Calculated properties

According to r2SCAN, monoclinic LuTe2 (C2/m) has a magnetization M of 0.00 μB per atom.